Simulation summary

Calculations on Ge1 Pd2 S6 Si1 in Cm with LDA (remark: doubtful: it includes the strain energy of another functional's geometry) yield an E_mix (ref. PdGeS3 and PdSiS3, both C2/m) of 0.887 meV atom⁻¹.